Formula, System, Functional, Remark, Result
OH-functionalized amorphous SiO2 at 4.1 OH/nm², "etch step (*O)3SiF + HBr(g) → (*O)2SiBrF + *OH (HBr breaking the Si-O back bond), reacting Si: initial d(Si-F) = 1.56 Å, d(Si-O) = 1.61, 1.62, 1.63 Å, 1.63 Å bond broken, 1.45 nm² supercell", rev-vdW-DF2//r2SCAN+rVV10, "r2SCAN+rVV10 missed its lab check on barriers; one patch of a glass that a learned potential made; one site of one small amorphous model; the surface is metastable, as it has a lower form", E_act (adsorbed reactants → TS) 1.18 eV; transition-state energy relative to the separated reactants 0.67 eV; reverse activation barrier 1.52 eV
"Si(100)-(2×1), with one H on each dimer atom", "reaction Si-H* + HfCp(NMe2)3 → Si-Hf(C5H5)(NMe2)2* + HNMe2 (ligand exchange on a hydrogen-ended surface), 1.18 nm² cell", RPBE//r2SCAN+rVV10, not checked against measurements, "barrier height referenced to the adsorbed state 0.76 eV; transition-state energy relative to the separated reactants 1.28 eV; reverse barrier from the adsorbed products -0.19 eV; max(Ej − Ei) over all states i and later states j of the reaction path, including the desorbed state 1.46 eV"